Calculated properties

At the r2SCAN level, trigonal C4HfSnTi2 (P3m1, trigonal) (remark: doubtful: two programs disagree under PBEsol) shows a directional harmonic mean hole mass ⟨1/mh*⟩⁻¹ of 0.793 m_e.

At the r2SCAN level, orthorhombic HLiO3Sc2 (Immm, orthorhombic) shows a directional harmonic mean hole mass ⟨1/mh*⟩⁻¹ of 0.744 m_e, a G_VRH of 111.0 GPa, a polycrystalline Young's modulus (Hill) of 273.4 GPa, a Poisson's ratio from the Hill-averaged bulk and shear moduli of 0.232 and a longitudinal wave velocity of the polycrystalline aggregate of 8.929 km s⁻¹.

At the r²SCAN+D3(BJ)-ATM level, Sr5CaGeO8 (Immm) (remark: doubtful) shows a directional harmonic mean hole mass ⟨1/mh*⟩⁻¹ of 1.284 m_e.

According to LDA, rhombohedral I2Pb2Te (R-3m, rhombohedral) has a directional harmonic mean hole mass ⟨1/mh*⟩⁻¹ of 0.303 m_e.

At the PBEsol level, tetragonal C2CsCu (P4/mmm, tetragonal) (remark: doubtful) shows a directional harmonic mean hole mass ⟨1/mh*⟩⁻¹ of 0.763 m_e.

At the MVS level, monoclinic Hg2MgS5SeZn3 (Cm, monoclinic) shows a directional harmonic mean hole mass ⟨1/mh*⟩⁻¹ of 0.486 m_e.

At the PBEsol level, tetragonal O4PtTe (I-4, tetragonal) (remark: doubtful) shows a directional harmonic mean hole mass ⟨1/mh*⟩⁻¹ of 3.250 m_e.

According to r2SCAN, tetragonal AgGa5Te8 (P-42m, tetragonal) has a directional harmonic mean hole mass ⟨1/mh*⟩⁻¹ of 0.661 m_e.